First-principles data

formula	symmetry	theory	result
hexagonal Al1 As1 H1 Na1	#186	DFT-r2SCAN	elastic constant C33 45.67 GPa; elastic constant C44 21.83 GPa; Poisson's ratio (Hill average) 0.215; longitudinal speed of sound in a polycrystal 5.221 km/s; transverse speed of sound in a polycrystal 3.144 km/s; elastic Debye temperature 390.5 K
trigonal Ag2 Rb1 Se2 Tl1	#164	DFT-r2SCAN	energy of formation -0.57 eV/atom